Calculated properties

Crystal; Space group; Functional; Result
Hg4Te3S; No. 115; r2SCAN+rVV10; "⟨V_Bader⟩(Hg) 28.7 Å³; ⟨V_Bader⟩(Te) 38.6 Å³; ⟨V_Bader⟩(S) 27.7 Å³"
CaPd3As; No. 74; r2SCAN; "⟨V_Bader⟩(Ca) 13.3 Å³; ⟨V_Bader⟩(Pd) 20.2 Å³; ⟨V_Bader⟩(As) 19.1 Å³"
NaHgAlCl4; No. 11; r2SCAN+rVV10; "⟨V_Bader⟩(Na) 9.8 Å³; ⟨V_Bader⟩(Hg) 43.3 Å³; ⟨V_Bader⟩(Al) 4.5 Å³; ⟨V_Bader⟩(Cl) 34.0 Å³"
TiFe4Pt; No. 216; r2SCAN; "⟨V_Bader⟩(Ti) 10.0 Å³; ⟨V_Bader⟩(Fe) 11.9 Å³; ⟨V_Bader⟩(Pt) 20.6 Å³"
ZrBr2Cl6; No. 15; r2SCAN+rVV10; "⟨V_Bader⟩(Zr) 12.1 Å³; ⟨V_Bader⟩(Br) 31.0 Å³; ⟨V_Bader⟩(Cl) 31.6 Å³"
BaAg3F6; No. 65; r2SCAN; "⟨V_Bader⟩(Ag) 21.6 Å³; ⟨V_Bader⟩(Ba) 23.9 Å³; ⟨V_Bader⟩(F) 15.2 Å³"
Sc6MgTe2; No. 189; r2SCAN; "⟨V_Bader⟩(Sc) 17.2 Å³; ⟨V_Bader⟩(Mg) 31.5 Å³; ⟨V_Bader⟩(Te) 38.0 Å³"
YGaAl4; No. 71; r2SCAN; "⟨V_Bader⟩(Y) 15.6 Å³; ⟨V_Bader⟩(Ga) 20.3 Å³; ⟨V_Bader⟩(Al) 19.4 Å³"
Sr2FeZrO6; No. 123; r2SCAN+U; "⟨V_Bader⟩(Sr) 16.4 Å³; ⟨V_Bader⟩(Fe) 7.0 Å³; ⟨V_Bader⟩(Zr) 9.4 Å³; ⟨V_Bader⟩(O) 13.3 Å³"
C20H20Br4I2N4; No. 2; r2SCAN+rVV10; "⟨V_Bader⟩(C) 9.8 Å³; ⟨V_Bader⟩(H) 6.5 Å³; ⟨V_Bader⟩(N) 12.6 Å³; ⟨V_Bader⟩(I) 41.0 Å³; ⟨V_Bader⟩(Br) 32.7 Å³"
Li3MnSbO6; C2; r2SCAN+U; "⟨V_Bader⟩(Li) 3.0 Å³; ⟨V_Bader⟩(Mn) 6.7 Å³; ⟨V_Bader⟩(Sb) 8.9 Å³; ⟨V_Bader⟩(O) 14.1 Å³"
Cu15Si4; I-43d; r2SCAN; "⟨V_Bader⟩(Cu) 11.4 Å³; ⟨V_Bader⟩(Si) 12.9 Å³"
Pd5Cu2Ga; Pbam; r2SCAN; "⟨V_Bader⟩(Pd) 15.7 Å³; ⟨V_Bader⟩(Cu) 11.1 Å³; ⟨V_Bader⟩(Ga) 10.9 Å³"
Ni6Cu5Ge; No. 71; r2SCAN; "⟨V_Bader⟩(Ni) 11.0 Å³; ⟨V_Bader⟩(Cu) 10.8 Å³; ⟨V_Bader⟩(Ge) 12.4 Å³"
cubic perovskite AgMgF3; -; r2SCAN; "⟨V_Bader⟩(Ag) 18.2 Å³; ⟨V_Bader⟩(Mg) 4.2 Å³; ⟨V_Bader⟩(F) 12.5 Å³"
Pt5RhSe12; C2/m; r2SCAN+rVV10; "⟨V_Bader⟩(Pt) 17.8 Å³; ⟨V_Bader⟩(Rh) 15.4 Å³; ⟨V_Bader⟩(Se) 23.1 Å³"
La4MnSi3O13; No. 173; r2SCAN+U; "⟨V_Bader⟩(La) 18.1 Å³; ⟨V_Bader⟩(Mn) 10.9 Å³; ⟨V_Bader⟩(Si) 2.8 Å³; ⟨V_Bader⟩(O) 14.5 Å³"
Fr2ZrS3; No. 63; r2SCAN+rVV10; "⟨V_Bader⟩(Fr) 43.1 Å³; ⟨V_Bader⟩(Zr) 13.8 Å³; ⟨V_Bader⟩(S) 35.5 Å³"
Li2Pd(OH)6·2H2O; No. 14; r2SCAN+rVV10; "⟨V_Bader⟩(Li) 3.0 Å³; ⟨V_Bader⟩(Pd) 10.8 Å³; ⟨V_Bader⟩(O) 15.3 Å³; ⟨V_Bader⟩(H) 1.7 Å³"
Ti10Sb7; P-31m; r2SCAN; "⟨V_Bader⟩(Ti) 12.4 Å³; ⟨V_Bader⟩(Sb) 28.2 Å³"
CaNiSn2; P21/m; r2SCAN; "⟨V_Bader⟩(Ca) 15.1 Å³; ⟨V_Bader⟩(Ni) 18.1 Å³; ⟨V_Bader⟩(Sn) 29.3 Å³"
MgAu3; No. 63; r2SCAN; "⟨V_Bader⟩(Mg) 5.6 Å³; ⟨V_Bader⟩(Au) 21.1 Å³"
Ti5NbPt6; No. 65; r2SCAN; "⟨V_Bader⟩(Ti) 9.8 Å³; ⟨V_Bader⟩(Nb) 13.8 Å³; ⟨V_Bader⟩(Pt) 20.5 Å³"
lithium niobate (LiNbO3); No. 14; r2SCAN; "⟨V_Bader⟩(Li) 3.2 Å³; ⟨V_Bader⟩(Nb) 9.3 Å³; ⟨V_Bader⟩(O) 15.8 Å³"